DFT results

When substitutional antimony on the tellurium site (site 2 of 2) in Cd3 S4 Te2 Zn3 in P3m1 (1 in every 8 substituted) is calculated with r²SCAN+rVV10 (remark: doubtful: the moment doesn't fit the electron count, so bands are partly filled on this k-mesh), the cell spin magnetic moment is 0.556 μ_B and the maximum site-projected spin moment is 0.139 μ_B.

When substitutional arsenic on the nickel site (site 2 of 2) in α-nickel molybdate in C2/m (1 in every 4 substituted) is calculated with MVS (remark: doubtful: the moment doesn't fit the electron count, so bands are partly filled on this k-mesh), the cell spin magnetic moment is 6.12 μ_B and the maximum site-projected spin moment is 1.661 μ_B.

When Gd substituting for Ti in TiO2-II in Pbcn (1 in 8) is calculated with TASK, the cell spin magnetic moment is 6 μ_B and the maximum site-projected spin moment is 6.689 μ_B.

When a neutral oxygen-site vacancy in bixbyite manganese(III) oxide in Ia-3 (supercell size: 40 atoms) is calculated with optB86b-vdW+U, the cell spin magnetic moment is 66 μ_B and the maximum site-projected spin moment is 4.355 μ_B.

When Ge1 Ni7 in P-6m2 is calculated with r2SCAN meta-GGA, the cell spin magnetic moment is 7.561 μ_B and the maximum site-projected spin moment is 0.779 μ_B.

When a neutral zinc-site vacancy (site 5 of 6) in S1 Te1 Zn2 in Cm (supercell size: 36 atoms) is calculated with DFT-LDA, the cell spin magnetic moment is 0.000 μ_B and the maximum site-projected spin moment is 0.000 μ_B.

When Cl substituting for O (site 1 of 6) in WMoO6 in Pm (1 in 24) is calculated with rev-vdW-DF2 (remark: doubtful), the cell spin magnetic moment is 0.111 μ_B and the maximum site-projected spin moment is 0.030 μ_B.

When Ir substituting for Ti in ilmenite-type ZnTiO3 in R-3 (1 in 8) is calculated with AM05, the cell spin magnetic moment is 0.998 μ_B and the maximum site-projected spin moment is 0.576 μ_B.

We ran DFT-LDA on P substituting for Ge (site 2 of 2) in GeNO2 in Pm (1 in 8) (remark: doubtful) and found that its cell spin magnetic moment is 0.247 μ_B and its maximum site-projected spin moment is 0.023 μ_B.

When Al substituting for S (site 2 of 3) in TiS3 in P21/m (1 in 24) is calculated with vdW-DF2 (remark: doubtful), the cell spin magnetic moment is 0.004 μ_B and the maximum site-projected spin moment is 0.000 μ_B.

When As substituting for S (next to 4 Mg) in Mg3Cd3S2Se4 in P3m1 (1 in 8) is calculated with GAM, the cell spin magnetic moment is 1 μ_B and the maximum site-projected spin moment is 0.292 μ_B.

We ran rVV10 on substitutional phosphorus on the germanium site in orthorhombic copper germanate (1 in every 6 substituted) (remark: not the ground state) and found that its cell spin magnetic moment is 5 μ_B and its maximum site-projected spin moment is 0.594 μ_B.

We ran HSE06 hybrid DFT on substitutional strontium on the cesium site in Cs2 H6 In1 Na1 in Fm-3m (1 in every 8 substituted) (remark: doubtful) and found that its cell spin magnetic moment is 0.250 μ_B and its maximum site-projected spin moment is 0.019 μ_B.

We ran LMBJ on substitutional hafnium on the tungsten site in scheelite-type strontium tungstate (Hf doping level: 25%) and found that its cell spin magnetic moment is 2 μ_B.

When substitutional nickel on the cadmium site in hexagonal cadmium sulfide (1 in every 18 substituted) is calculated with DFT (PBEsol), the cell spin magnetic moment is 2 μ_B and the maximum site-projected spin moment is 1.200 μ_B.

We ran DFT (PBEsol) on substitutional iron on the titanium site in O9 Sn1 Sr3 Ti2 in P-3m1 (1 in every 4 substituted) (remark: doubtful: the moment doesn't fit the electron count, so bands are partly filled on this k-mesh) and found that its cell spin magnetic moment is 3.44 μ_B and its maximum site-projected spin moment is 2.689 μ_B.